rev-vdW-DF2 predicts that CCHCHCHCC adsorbed on Ru(10-15) has a net Bader charge on the adsorbate of -1.32 e, a work function change on adsorption (one adsorbate per 1.35 nm²) of -0.32 eV and a highest harmonic wavenumber of the adsorbate of 3054 cm-1.